Calculated properties

| Formula | Symmetry | System | experimental value | Method | Remark | Result |
|---|---|---|---|---|---|---|
| CaCuP$_2$ | - | (100) slab, thickness ≈ 10 Å, indices referred to the ordered cell, Y substituted for the outermost Ca | - | r2SCAN | doubtful | density of electronic states g(E) within roughly 0.2 eV on either side of the Fermi level 0.298 states/eV per atom |
| ZrO$_2$(110) | Pca2$_1$ | 7.3 Å thin film | ZrO2 (monoclinic, P21/c): mean surface energy = 2.9 J/m² (surface enthalpy, hydrated surface, averaged over facets, calorimetry on nanoparticles) | HSEsol | doubtful: it includes the strain energy of another functional's geometry | surface energy 1.58 J/m^2 |
| Pt$_2$Sn | I4/mmm | - | - | vdW-DF2 | - | density of electronic states g(E) within roughly 0.4 eV on either side of the Fermi level 0.357 states/eV per atom |
| ZrSnS$_4$ | Pmn2$_1$ | two-dimensional structure, thickness 1 layer | - | rev-vdW-DF2 | doubtful: the gap is so narrow that the bands may be inverted | harmonic average of the effective mass of holes over crystal directions 0.333 m_e |
| Ta$_6$Zn$_7$(10-11) | R-3m | 8.5 Å thin film | - | HISS | - | E$_{vac}$ − E$_F$ 4.13 eV |
| Sr$_2$Ag(101) | I4/mcm | 7.9 Å thin film | - | HSE12s | doubtful: it includes the strain energy of another functional's geometry | surface energy 0.40 J/m^2 |
| Sn3ZnO4 | Amm2 | sheet, 3 layers | - | HISS | - | calculated band gap 1.94 eV |
| Sc2GeSe4 | R3m | neutral Se vacancy (site 4 of 4), 28-atom cell, from the pure elements | - | rVV10 | - | E$_f$ 3.68 eV |
| Zr2TiS6 | C2/m | sheet, 1 layer | - | r2SCAN | - | EA 5.59 eV |
| InGa$_5$P$_2$As$_4$ | Pmm2 | $\mathrm{Hg_{Ga}}$ defect (site 1 of 5), on 1 of 10 sublattice sites | - | r2SCAN+rVV10 | doubtful: it includes the strain energy of another functional's geometry | substitutional energy 1.91 eV |
| La$_4$SbSe$_2$S(110) | Imma | 12.2 Å thin film | - | HISS | - | E$_{vac}$ − E$_F$ 2.51 eV |
| TaW$_6$ | - | (10-10) slab, ~10 Å thick ({541} of the parent cubic lattice), outermost W replaced by Mo | - | EV93 | - | density of electronic states g(E) within roughly 0.2 eV on either side of the Fermi level 0.642 states/eV per atom |
| Zr$_3$TaMn$_8$ | Cm | $\mathrm{Re_{Mn}}$ defect (site 3 of 4), on 1 of 24 sublattice sites | - | HSE06 | - | density of electronic states g(E) within roughly 0.4 eV on either side of the Fermi level 0.395 states/eV per atom; spin polarization near E$_F$ -2.31 %; cell spin magnetic moment 56.15 Bohr magnetons; maximum local spin moment 3.327 Bohr magnetons |
| CsRbO$_2$Cl | Cm | - | - | r2SCAN+D3(BJ) | - | E$_f$ -1.39 eV atom⁻¹ |
| GaAl$_4$P$_2$As$_3$ | Imm2 | - | - | HSE06 | - | lattice constant a 3.952 Å; length of lattice vector b 3.952 Å; c 27.93 Å; theoretical density 3.536 g/cm^3; average nearest-neighbor distance ⟨d$_{NN}$⟩ 2.408 Å; minimum nearest-neighbour distance 2.384 Å |
| Hf$_4$SiP(101) | P4/mcc | 6.0 Å thin film | - | r2SCAN | - | density of electronic states g(E) within roughly 0.2 eV on either side of the Fermi level 0.675 states/eV per atom |
| PdAu$_2$Sn$_4$(110) | C2/m | 11.7 Å thin film | - | BEEF-vdW | - | E$_{vac}$ − E$_F$ 4.46 eV |
| Sc$_5$PtNi$_4$ | P4/mmm | neutral $\mathrm{v_{Sc}}$ defect (site 3 of 3), 40-atom supercell | - | PBEsol | - | density of electronic states g(E) within roughly 0.4 eV on either side of the Fermi level 0.661 states/eV per atom |
| Al$_3$GaSb$_4$ | P-43m | - | - | PET-MAD-S 1.6 (machine-learned potential) | - | polycrystalline shear modulus in the Voigt-Reuss-Hill approximation 26.41 GPa; Hill-averaged Young's modulus 67.43 GPa; elastic constant C$_{11}$ 73.77 GPa; elastic constant C$_{12}$ 38.67 GPa; elastic constant C$_{44}$ 34.73 GPa; Voigt-Reuss-Hill Poisson ratio ν$_{VRH}$ 0.277 |
| Zr$_4$PN$_2$ | Cmcm | $\mathrm{C_{N}}$ defect, on 1 of 8 sublattice sites | - | PBEsol | - | density of electronic states g(E) within roughly 0.4 eV on either side of the Fermi level 0.442 states/eV per atom |
| Ca$_2$GeS$_4$(010) | Fddd | 12.1 Å thin film | - | HISS+SOC | - | E$_{vac}$ − E$_{VBM}$ 7.17 eV |
| Ti$_3$Nb$_3$Si$_4$ | Amm2 | neutral $\mathrm{v_{Si}}$ defect (site 3 of 3), 30-atom supercell | - | mBEEF | - | density of electronic states g(E) within roughly 0.4 eV on either side of the Fermi level 0.558 states/eV per atom |
| HfCoAs(001) | Pnma | 10.7 Å thin film | - | PET-OMat-S (machine-learned potential) | - | surface energy 1.88 J/m^2 |
| Rh$_3$Pt(0001) | P6$_3$/mmc | 4.4 Å thin film | - | LDA | - | E$_{vac}$ − E$_F$ 5.66 eV |
| Ga$_7$N$_2$P$_4$As | Cm | $\mathrm{Si_{P}}$ defect (site 1 of 4), on 1 of 12 sublattice sites | - | PBEsol | - | calculated HOMO-LUMO gap 0.000 eV |
| In4Al2NP5 | Pm | - | - | HSE06 | - | calculated maximum gap around the Fermi energy 0.471 eV; calculated HOMO-LUMO gap 0.471 eV |
| ScAg$_8$(110) | I4/mmm | 6.1 Å thin film | - | PBEsol | - | E$_{vac}$ − E$_F$ 4.42 eV |
| V2AgO6 | P-1 | (100) surface, 13.8 Å film | - | PBEsol+U | doubtful: it includes the strain energy of another functional's geometry | surface energy 0.49 J/m^2 |
| Pb3Cd2S5 | C2/m | - | - | HSE06 | - | calculated maximum gap around the Fermi energy 1.475 eV; calculated HOMO-LUMO gap 1.475 eV |
| LaMn$_2$BSi$_2$ | P4/mmm | $\mathrm{N_{B}}$ defect, on 1 of 4 sublattice sites | - | MVS | doubtful: the result may owe much to the strain of another method's geometry | density of electronic states g(E) within roughly 0.4 eV on either side of the Fermi level 0.355 states/eV per atom; spin polarization near E$_F$ -15.96 %; cell spin magnetic moment 23.19 Bohr magnetons; maximum local spin moment 3.296 Bohr magnetons |
| Ti$_6$BP$_2$(10-10) | P-62m | 11.3 Å thin film | - | PBEsol | - | density of electronic states g(E) within roughly 0.2 eV on either side of the Fermi level 1.032 states/eV per atom |
| Li$_2$AgPSe$_4$ | I-42m | - | - | M06-SX | - | calculated band gap 2.63 eV |